{"formula": "Si (001) (2×1 phase, H-capped elsewhere)", "case": "loss peak (mostly the Ge-H stretch of GeH2 bonded to two Si; the higher in wavenumber of 2 such) in the infrared difference spectrum (after less before, reacting groups only, field normal to the surface, 20 cm-1 line width) of the step Cl* + H* → HCl(g) (with both atoms from the first of two neighbouring top atoms that aren't dimerised (SiH-Cl and GeH-H); each site atom also has an outer H), 2.4 nm² cell", "xc": "r2SCAN+rVV10", "remark": "not checked against measurements; this method's intensities are noisy on Si and Ge, and weak ones by twofold or more; the product may have lower forms", "equivalent single-line IR intensity of the bleach (peak-height basis, per cell) [km/mol]": 5.9}